DFT results

Formula; System; Method; Remark; Initial-state O 1s core-level shift (CLS) from the mean O binding energy in the defect-free film [eV]; ΔEB(O 1s, initial state) with respect to the same site in the defect-free cell [eV]
indium gallium oxide (amorphous, 1 In per 1 Ga); "O atom (bonded to 3 In and 1 Ga; 2.87 Å from the defect) at interstitial H (charge -1; as a hydroxyl; nearest metals In at 2.5 Å, In at 2.5 Å, In at 2.6 Å, In at 2.8 Å and Ga at 3.0 Å)"; DFT-r2SCAN; "not checked against measurements; a learned potential made the glass; metals trap two of the electrons, and in HSE06 such forms are almost never as stable as charge +1; includes a lasting rearrangement of the glass; without the cell's charged background, about 0.2 eV higher per unit of positive charge; with the core hole its sign may differ"; -0.07; 0.28
amorphous mixed oxide of indium, gallium and zinc in the atomic proportions 1:4:1; "O atom (bonded to 2 Ga and 1 Zn; 2.71 Å from the defect) at an O vacancy holding one H (charge +1; as H on metal; the missing O was bonded to 3 Ga and 1 Zn; nearest metals Ga at 1.8 Å, Ga at 2.0 Å, Ga at 2.4 Å, Zn at 2.6 Å and Ga at 3.6 Å)"; DFT-r2SCAN; "not checked against measurements; a learned potential made the glass; without the cell's charged background, about 0.2 eV higher per unit of positive charge; with the core hole its sign may differ"; -0.57; 0.25
amorphous Ga-Zn oxide (Ga:Zn = 1:5); "O atom (bonded to 4 Zn; 3.61 Å from the defect) at interstitial H (charge -1; as a hydroxyl; nearest metals Zn at 2.4 Å, Zn at 2.6 Å, Zn at 2.7 Å, Zn at 2.7 Å and Zn at 2.7 Å)"; DFT-r2SCAN; "not checked against measurements; a learned potential made the glass; metals trap two of the electrons, and in HSE06 such forms are almost never as stable as charge +1; includes a lasting rearrangement of the glass; without the cell's charged background, about 0.2 eV higher per unit of positive charge; with the core hole its sign may differ"; -0.11; -0.06
amorphous mixed oxide of indium, gallium and zinc in the atomic proportions 3:2:1; "O atom (bonded to 2 In and 1 Ga; to 3 In and 1 Ga without the defect; 3.86 Å from the defect) at an O vacancy (charge 0; the missing O was bonded to 3 In; nearest metals In at 1.9 Å, In at 1.9 Å, In at 2.5 Å, In at 3.0 Å and Ga at 3.4 Å)"; DFT-r2SCAN; "not checked against measurements; a learned potential made the glass; with the core hole its sign may differ"; -0.13; -0.40
amorphous mixed oxide of indium, gallium and zinc in the atomic proportions 1:1:2; "O atom (bonded to 1 Ga and 3 Zn; to 2 Ga and 1 Zn without the defect; 2.22 Å from the defect) at an O vacancy with one H 3.7 Å away (charge -1; as H on metal; the missing O was bonded to 2 Ga and 1 Zn; the metals nearest to the vacant site are Zn at 1.4 Å, In at 1.9 Å, Zn at 2.3 Å, Ga at 3.0 Å and Zn at 3.3 Å)"; DFT-r2SCAN; "not checked against measurements; a learned potential made the glass; metals trap two of the electrons, and in HSE06 such forms are almost never as stable as charge +1; without the cell's charged background, about 0.2 eV higher per unit of positive charge; with the core hole its sign may differ"; -0.01; -0.15
amorphous mixed oxide of indium, gallium and zinc in the atomic proportions 1:1:4; "O atom (bonded to 1 In, 1 Ga and 2 Zn; 3.67 Å from the defect) at an O vacancy holding one H (charge +1; as H on metal; the missing O was bonded to 1 Ga and 2 Zn; nearest metals Ga at 1.8 Å, Zn at 2.1 Å, Zn at 2.8 Å, Zn at 3.2 Å and Zn at 3.3 Å)"; DFT-r2SCAN; "not checked against measurements; a learned potential made the glass; without the cell's charged background, about 0.2 eV higher per unit of positive charge; with the core hole its sign may differ"; -0.03; 0.06
amorphous mixed oxide of indium, gallium and zinc in the atomic proportions 3:1:1; "O atom (bonded to 2 In and 2 Zn; 2.22 Å from the defect) at interstitial H (charge -1; as H on metal; nearest metals Zn at 1.7 Å, In at 1.8 Å, Zn at 2.8 Å, Ga at 3.1 Å and In at 3.2 Å)"; DFT-r2SCAN; "not checked against measurements; a learned potential made the glass; usually not the lowest form at this charge; without the cell's charged background, about 0.2 eV higher per unit of positive charge; with the core hole its sign may differ"; -0.29; -0.02
indium gallium oxide (amorphous, 1 In per 5 Ga); "O atom (bonded to 3 Ga; 2.93 Å from the defect) at an O vacancy holding two H (charge +2; as one H on metal and a hydroxyl; the missing O was bonded to 1 In and 2 Ga; nearest metals Ga at 1.8 Å, Ga at 1.9 Å, In at 2.5 Å, Ga at 3.2 Å and Ga at 3.6 Å)"; DFT-r2SCAN; "not checked against measurements; a learned potential made the glass; without the cell's charged background, about 0.2 eV higher per unit of positive charge; with the core hole its sign may differ"; 0.77; 0.49
amorphous mixed oxide of indium, gallium and zinc in the atomic proportions 1:2:1; "O atom (bonded to 3 Ga; 3.06 Å from the defect) at interstitial H (charge +1; as a hydroxyl; nearest metals Ga at 2.5 Å, Ga at 2.5 Å, Zn at 2.9 Å, In at 3.0 Å and In at 4.0 Å)"; DFT-r2SCAN; "not checked against measurements; a learned potential made the glass; includes a lasting rearrangement of the glass; without the cell's charged background, about 0.2 eV higher per unit of positive charge; with the core hole its sign may differ"; 0.30; -0.13
amorphous mixed oxide of indium, gallium and zinc in the atomic proportions 1:3:2; "O atom (neighbours Ga at 1.84 Å (which has 4 O), Zn at 1.90 Å (4 O), Zn at 1.91 Å (4 O); 3.25 Å from the defect) at an O vacancy (charge 0; the missing O was bonded to 2 In and 1 Ga; nearest metals In at 1.3 Å, In at 1.8 Å, Ga at 2.9 Å, Zn at 3.3 Å and Zn at 3.5 Å)"; DFT-r2SCAN; "not checked against measurements; a learned potential made the glass; with the core hole its sign may differ"; -0.03; -0.49
amorphous In-Ga oxide (In:Ga = 1:2); "O atom (bonded to 1 In and 2 Ga; 3.49 Å from the defect) at an O vacancy (charge +2; the missing O was bonded to 1 In and 3 Ga; nearest metals Ga at 1.8 Å, Ga at 2.3 Å, In at 2.8 Å, Ga at 3.2 Å and Ga at 3.5 Å)"; DFT-r2SCAN; "not checked against measurements; a learned potential made the glass; without the cell's charged background, about 0.2 eV higher per unit of positive charge; with the core hole its sign may differ"; 0.04; -0.28
amorphous In-Ga-Zn oxide (In:Ga:Zn = 4:2:3); "O atom (bonded to 1 In and 2 Zn; 3.08 Å from the defect) at an O vacancy holding one H (charge -1; as H on metal; the missing O was bonded to 1 In, 1 Ga and 2 Zn; nearest metals Zn at 1.6 Å, Ga at 1.7 Å, Zn at 2.0 Å, In at 2.6 Å and Zn at 3.2 Å)"; DFT-r2SCAN; "not checked against measurements; a learned potential made the glass; it may ionize in a larger cell; metals trap two of the electrons, and in HSE06 such forms are almost never as stable as charge +1; without the cell's charged background, about 0.2 eV higher per unit of positive charge; with the core hole its sign may differ"; -0.01; -0.09
InGaZnO4 in a low-density amorphous state at 5.53 g/cm³; "O atom (bonded to 1 In, 1 Ga and 1 Zn; 3.04 Å from the defect) at an O vacancy holding one H (charge -1; as H on metal; the missing O was bonded to 1 Ga and 2 Zn; nearest metals Zn at 1.2 Å, Zn at 1.8 Å, Ga at 1.9 Å, Zn at 3.3 Å and Ga at 3.8 Å)"; DFT-r2SCAN; "not checked against measurements; a learned potential made the glass; it may ionize in a larger cell; metals trap two of the electrons, and in HSE06 such forms are almost never as stable as charge +1; without the cell's charged background, about 0.2 eV higher per unit of positive charge; with the core hole its sign may differ"; -0.23; 0.24
indium zinc oxide (amorphous, 1 In per 1 Zn); "O atom (bonded to 3 In and 1 Zn; 2.98 Å from the defect) at interstitial H (charge +1; as a hydroxyl; nearest metals Zn at 2.2 Å, In at 2.6 Å, In at 2.7 Å, In at 2.7 Å and In at 2.9 Å)"; DFT-r2SCAN; "not checked against measurements; a learned potential made the glass; without the cell's charged background, about 0.2 eV higher per unit of positive charge; with the core hole its sign may differ"; 0.20; -0.14
amorphous mixed oxide of indium, gallium and zinc in the atomic proportions 2:1:3; "O atom (bonded to 3 In; 3.00 Å from the defect) at an O vacancy (charge +2; the missing O was bonded to 2 In and 1 Zn; nearest metals Zn at 2.1 Å, In at 2.4 Å, In at 2.8 Å, Zn at 3.1 Å and Zn at 3.1 Å)"; DFT-r2SCAN; "not checked against measurements; a learned potential made the glass; includes a lasting rearrangement of the glass; without the cell's charged background, about 0.2 eV higher per unit of positive charge; with the core hole its sign may differ"; 0.03; 0.07
amorphous mixed oxide of indium, gallium and zinc in the atomic proportions 4:1:1; "O atom (bonded to 2 In, 1 Ga and 1 Zn; 3.14 Å from the defect) at interstitial H (charge -1; as a hydroxyl; nearest metals Zn at 2.3 Å, In at 2.6 Å, In at 2.6 Å, Zn at 2.9 Å and In at 3.0 Å)"; DFT-r2SCAN; "not checked against measurements; a learned potential made the glass; it may ionize in a larger cell; metals trap two of the electrons, and in HSE06 such forms are almost never as stable as charge +1; without the cell's charged background, about 0.2 eV higher per unit of positive charge; with the core hole its sign may differ"; 0.61; -0.03
amorphous-phase Ga2O3; "O atom (bonded to 3 Ga; 3.46 Å from the defect) at an O vacancy holding one H (charge -1; as H on metal; the missing O was bonded to 3 Ga; nearest metals Ga at 1.4 Å, Ga at 1.5 Å, Ga at 2.6 Å, Ga at 2.8 Å and Ga at 3.4 Å)"; DFT-r2SCAN; "not checked against measurements; a learned potential made the glass; the structure isn't a minimum in HSE06; metals trap two of the electrons; without the cell's charged background, about 0.2 eV higher per unit of positive charge; with the core hole its sign may differ"; -0.22; -0.24
amorphous In-Zn oxide (In:Zn = 1:3); "O atom (bonded to 4 Zn; 3.79 Å from the defect) at an O vacancy holding one H (charge +1; as H on metal; the missing O was bonded to 4 Zn; nearest metals Zn at 1.9 Å, Zn at 2.0 Å, Zn at 2.0 Å, Zn at 3.0 Å and Zn at 3.5 Å)"; DFT-r2SCAN; "not checked against measurements; a learned potential made the glass; without the cell's charged background, about 0.2 eV higher per unit of positive charge; with the core hole its sign may differ"; 0.40; 0.17
indium zinc oxide (amorphous, 2 In per 1 Zn); "O atom (bonded to 3 In and 1 Zn; 3.23 Å from the defect) at an O vacancy (charge +2; the missing O was bonded to 3 In; nearest metals In at 1.9 Å, In at 2.2 Å, In at 2.5 Å, In at 3.0 Å and In at 3.2 Å)"; DFT-r2SCAN; "not checked against measurements; a learned potential made the glass; without the cell's charged background, about 0.2 eV higher per unit of positive charge; with the core hole its sign may differ"; -0.15; 0.14
indium gallium oxide (amorphous, 2 In per 1 Ga); "O atom (bonded to 3 In and 1 Ga; 3.99 Å from the defect) (the lower in shift of 2 such) at interstitial H (charge -1; as H on metal; nearest metals Ga at 1.6 Å, In at 2.5 Å, In at 2.8 Å, In at 3.0 Å and Ga at 3.2 Å)"; DFT-r2SCAN; "not checked against measurements; a learned potential made the glass; usually not the lowest form at this charge; without the cell's charged background, about 0.2 eV higher per unit of positive charge; with the core hole its sign may differ"; -0.58; -0.19
amorphous-phase In2O3; "O atom (bonded to 3 In; 1.90 Å from the defect) at interstitial H (charge +1; as a hydroxyl; nearest metals In at 2.4 Å, In at 2.7 Å, In at 2.7 Å, In at 2.8 Å and In at 2.8 Å)"; DFT-r2SCAN; "not checked against measurements; a learned potential made the glass; without the cell's charged background, about 0.2 eV higher per unit of positive charge; with the core hole its sign may differ"; -0.23; 0.29
indium zinc oxide (amorphous, 1 In per 2 Zn); "O atom (bonded to 1 In and 3 Zn; 3.23 Å from the defect) at an O vacancy (charge 0; the missing O was bonded to 1 In and 3 Zn; nearest metals Zn at 1.5 Å, Zn at 1.7 Å, Zn at 1.8 Å, In at 2.8 Å and In at 2.9 Å)"; DFT-r2SCAN; "not checked against measurements; a learned potential made the glass; with the core hole its sign may differ"; -0.15; -0.10
amorphous In-Ga oxide (In:Ga = 3:1); "O atom (bonded to 2 In and 2 Ga; 2.79 Å from the defect) at an O vacancy with one H 3.6 Å away (charge -1; as H on metal; the missing O was bonded to 3 In and 1 Ga; the metals nearest to the vacant site are Ga at 1.3 Å, In at 1.7 Å, In at 2.6 Å, In at 2.6 Å and In at 3.7 Å)"; DFT-r2SCAN; "not checked against measurements; a learned potential made the glass; metals trap two of the electrons, and in HSE06 such forms are almost never as stable as charge +1; without the cell's charged background, about 0.2 eV higher per unit of positive charge; with the core hole its sign may differ"; 0.54; -0.19
amorphous mixed oxide of indium, gallium and zinc in the atomic proportions 5:1:6; "O atom (bonded to 2 In and 1 Ga; 3.46 Å from the defect) at an O vacancy holding two H (charge 0; as one H on metal and a hydroxyl; the missing O was bonded to 2 In and 1 Ga; nearest metals Ga at 1.9 Å, In at 2.3 Å, In at 2.5 Å, Zn at 3.2 Å and Zn at 3.8 Å)"; DFT-r2SCAN; "not checked against measurements; a learned potential made the glass; it may ionize in a larger cell; with the core hole its sign may differ"; 0.29; 0.33